aqueous [Ga(C6H5N3)(H2O)5]³⁺, octahedral, singlet, ligand bound by 1 ring N, protonated at ring N; ligand, in any protonation state: benzotriazole / B3LYP-D4/C-PCM with 12 explicit outer waters / mean bond length from Ga to the ligand's ring N 2.038 Å / mean bond length from Ga to water 2.007 Å / number of hydrogen bonds donated to the outer waters 11 / number of hydrogen bonds accepted from the outer waters 1